Computed values

compound  space group  case  method  remark  result
Na₂LiAu₃C₆  R32  -  HSE06  doubtful: two programs disagree under PBEsol  reflectance at 589 nm 11.67 %; extinction coefficient at 589 nm 0.000
La₂ScAlO₆  I4/m  constrained to the La₂LuAlO₆ lattice  HSE06+BSE  -  reflectance at 589 nm 13.02 %; refractive index at 589 nm 2.129
Ta₄Fe₅Ge  P4/mmm  constrained to the V₄Fe₅Ge lattice  r2SCAN  -  reflectance at 589 nm 53.55 %; refractive index at 589 nm 4.425; extinction coefficient at 589 nm 2.945; refractive index at 193 nm 2.124; extinction coefficient at 193 nm 3.036
strontium metatantalate (SrTa₂O₆)  P4/mmm  -  HSE06+BSE  -  reflectance at 589 nm 15.66 %; refractive index at 589 nm 2.310
In₂AlBSb₄  Amm2  -  r2SCAN  -  reflectance at 589 nm 37.92 %; refractive index at 589 nm 3.997; extinction coefficient at 589 nm 0.885; refractive index at 193 nm 0.885; extinction coefficient at 193 nm 2.264
Sn3SeTe2  I4/mmm  -  r2SCAN  -  reflectance at 589 nm 68.93 %; refractive index at 589 nm 4.030; extinction coefficient at 589 nm 5.156; refractive index at 193 nm 1.342; extinction coefficient at 193 nm 1.543
NdRh₆Ge₄  P6̄m2  -  PBEsol  -  reflectance at 589 nm 52.40 %; refractive index at 589 nm 3.475; extinction coefficient at 589 nm 3.029; refractive index at 193 nm 1.855; extinction coefficient at 193 nm 1.972
Ru₂RhNi₂Ga₅  R3̄m  under uniaxial strain of -1% in the [0001] direction  r2SCAN  -  reflectance at 589 nm 48.97 %; refractive index at 589 nm 2.638; extinction coefficient at 589 nm 2.728; refractive index at 193 nm 2.437; extinction coefficient at 193 nm 2.227